We ran LAK on r2SCAN geometries on a Zn atom (neighbours O at 1.91, 1.97, 2.07 and 2.11 Å; nearest metal Ga at 2.85 Å; 5.99 Å from the defect) at an O vacancy (charge +1; the missing O was bonded to 2 Ga and 1 Zn; nearest metals Ga at 1.1 Å, Zn at 2.1 Å, Ga at 2.8 Å, Ga at 3.0 Å and Ga at 3.2 Å) in amorphous InGaZnO4 (remark: a learned potential made the glass; this form is never the stable one in HSE06) and found that its net s spin on the atom (in its PAW sphere) is -0.003 electrons, its net p spin on the atom (in its PAW sphere) is 0.001 electrons and its net d spin on the atom (in its PAW sphere) is 0.013 electrons.